* wz-GaN with a cation-site Sc concentration of 33.3%, single-domain (0001) epitaxial film, -3% biaxial strain, alloy modeled by one Ga32Sc16N48 SQS: PBEsol (remark: not checked against measurements) elastic constant C11 296 GPa, elastic constant C12 157 GPa, elastic constant C13 131 GPa, elastic constant C33 296 GPa, elastic constant C44 56 GPa
* polar orthorhombic (Pca21) ZrO2 with Al on 3.12% of the cation sites and F on 1.56% of the anion sites, stress-free, one quasi-random Zr31AlO63F cell, single domain, axis 1 the long one and 3 along the polarization as counted from fluorite: r2SCAN (remark: not checked against measurements) elastic constant C11 327 GPa, elastic constant C22 380 GPa, elastic constant C33 379 GPa, elastic constant C23 127 GPa, elastic constant C13 95 GPa, elastic constant C12 125 GPa
* wurtzite Al0.75Sc0.25N:Zr with 6.25% cation-site substitution and 2.08% of cation sites vacant for charge compensation, single-domain (0001) epitaxial film, +2% biaxial strain, alloy modeled by one Al32Sc12Zr3N48 SQS: r2SCAN (remark: not checked against measurements) elastic constant C11 284 GPa, elastic constant C12 133 GPa, elastic constant C13 122 GPa, elastic constant C33 180 GPa, elastic constant C44 118 GPa
* Pca2₁ HfO2 with 18.8% Ti on the cation sites, fully relaxed, one Hf26Ti6O64 special quasirandom structure (SQS), single-domain, x_1 along the long axis and x_3 along P, with P referenced to fluorite: r2SCAN+rVV10 (remark: not checked against measurements) elastic constant C11 286 GPa, elastic constant C22 386 GPa, elastic constant C33 379 GPa, elastic constant C23 110 GPa, elastic constant C13 60 GPa, elastic constant C12 96 GPa
* wz-Al0.75Sc0.25N with a cation-site B concentration of 8.33%, single-domain (0001) epitaxial film, +1% biaxial strain, alloy modeled by one Al32Sc12B4N48 SQS: LDA (remark: not checked against measurements) elastic constant C11 289 GPa, elastic constant C12 137 GPa, elastic constant C13 124 GPa, elastic constant C33 198 GPa, elastic constant C44 104 GPa
* wz-GaN with O impurities on 6.25% of anion lattice sites, compensated by vacancies on 2.08% of cation lattice sites, unstrained single-domain Ga47N45O3 supercell: PBEsol (remark: not checked against measurements) elastic constant C11 327 GPa, elastic constant C12 122 GPa, elastic constant C13 89 GPa, elastic constant C33 359 GPa, elastic constant C44 86 GPa
* strontium- and germanium-codoped wurtzite GaN, with 25% and 25% of cation sites occupied, respectively, no applied stress, one SQS realization with cell contents Ga24Sr12Ge12N48, uniformly poled (one domain): HSE06 (remark: not checked against measurements) elastic constant C11 194 GPa, elastic constant C12 95 GPa, elastic constant C13 82 GPa, elastic constant C33 231 GPa, elastic constant C44 59 GPa
* polar o-HfO2 with 18.8% of the cations replaced by La and 4.69% of the O sites left vacant as compensation, fully relaxed, one Hf26La6O61 special quasirandom structure (SQS), single-domain, x_1 along the long axis and x_3 along P, with P referenced to fluorite: LDA (remark: not checked against measurements; the polar phase is strongly distorted) elastic constant C11 335 GPa, elastic constant C22 357 GPa, elastic constant C33 348 GPa, elastic constant C23 138 GPa, elastic constant C13 120 GPa, elastic constant C12 136 GPa
* Al,F-codoped polar orthorhombic Hf0.5Zr0.5O2 (Pca2₁) with Al on 3.12% of cation sites and F on 1.56% of anion sites, fully relaxed, one Zr16Hf15AlO63F special quasirandom structure (SQS), single-domain, x_1 along the long axis and x_3 along P, with P referenced to fluorite: r2SCAN+rVV10 (remark: not checked against measurements) elastic constant C11 368 GPa, elastic constant C22 396 GPa, elastic constant C33 389 GPa, elastic constant C23 130 GPa, elastic constant C13 107 GPa, elastic constant C12 141 GPa
* Pca2₁ Hf0.5Zr0.5O2 with 6.25% Sn on the cation sites, fully relaxed, one Hf15Zr15Sn2O64 special quasirandom structure (SQS), single-domain, x_1 along the long axis and x_3 along P, with P referenced to fluorite: r2SCAN+rVV10 (remark: not checked against measurements) elastic constant C11 357 GPa, elastic constant C22 397 GPa, elastic constant C33 383 GPa, elastic constant C23 125 GPa, elastic constant C13 96 GPa, elastic constant C12 138 GPa
* polar o-Hf0.5Zr0.5O2 with 3.12% of the cations replaced by Mg and 1.56% of the O sites left vacant as compensation, Zr16Hf15MgO63 SQS (one configuration), (111) film, in-plane strain -3% biaxial, single domain, long axis labelled 1, polarization axis labelled 3 with its sense taken from the fluorite parent: LDA (remark: not checked against measurements) elastic constant C11 449 GPa, elastic constant C22 417 GPa, elastic constant C33 382 GPa, elastic constant C23 146 GPa, elastic constant C13 162 GPa, elastic constant C12 202 GPa
* wz-GaN with a cation-site In concentration of 50%, no applied stress, one SQS realization with cell contents Ga24In24N48, uniformly poled (one domain): r2SCAN (remark: not checked against measurements) elastic constant C11 276 GPa, elastic constant C12 120 GPa, elastic constant C13 96 GPa, elastic constant C33 293 GPa, elastic constant C44 69 GPa
* polar orthorhombic (Pca21) ZrO2 with In on 6.25% of the cation sites and Ta on 6.25% of the cation sites, stress-free, one quasi-random Zr28In2Ta2O64 cell, single domain, axis 1 the long one and 3 along the polarization as counted from fluorite: r2SCAN (remark: not checked against measurements) elastic constant C11 327 GPa, elastic constant C22 380 GPa, elastic constant C33 373 GPa, elastic constant C23 125 GPa, elastic constant C13 93 GPa, elastic constant C12 127 GPa
* polar o-Hf0.5Zr0.5O2 with 3.12% of the cations replaced by Zn and 1.56% of the O sites left vacant as compensation, Zr16Hf15ZnO63 SQS (one configuration), (001) film, in-plane strain -2% biaxial, single domain, long axis labelled 1, polarization axis labelled 3 with its sense taken from the fluorite parent: PBEsol (remark: not checked against measurements) elastic constant C11 417 GPa, elastic constant C22 375 GPa, elastic constant C33 398 GPa, elastic constant C23 146 GPa, elastic constant C13 136 GPa, elastic constant C12 186 GPa
* wz-ZnO with a cation-site Cd concentration of 41.7%, no applied stress, one SQS realization with cell contents Zn28Cd20O48, uniformly poled (one domain): r2SCAN (remark: not checked against measurements; the gap is narrow, which makes responses unsure) elastic constant C11 169 GPa, elastic constant C12 114 GPa, elastic constant C13 104 GPa, elastic constant C33 166 GPa, elastic constant C44 27 GPa
* polar o-HfO2 with 3.12% of the cations replaced by Sr and 1.56% of the O sites left vacant as compensation, Hf31SrO63 SQS (one configuration), (001) film, in-plane strain -2% biaxial, single domain, long axis labelled 1, polarization axis labelled 3 with its sense taken from the fluorite parent: PBEsol (remark: not checked against measurements) elastic constant C11 433 GPa, elastic constant C22 377 GPa, elastic constant C33 400 GPa, elastic constant C23 141 GPa, elastic constant C13 140 GPa, elastic constant C12 189 GPa